Calculated properties

PBE0-D3(BJ) run on gas-phase reaction AsMe2 → AsMe + Me finished: initial-state As-C bond length for the ligand that is lost = 1.963 Å, total Mayer-Wiberg bond order to the leaving ligand = 1.01, k_rel (relaxed force constant) of the bond undergoing dissociation = 243 N/m, total Bader charge of the departing ligand in the reactant complex = -0.29 e, vertical electronic dissociation energy (unrelaxed fragments) = 295 kJ/mol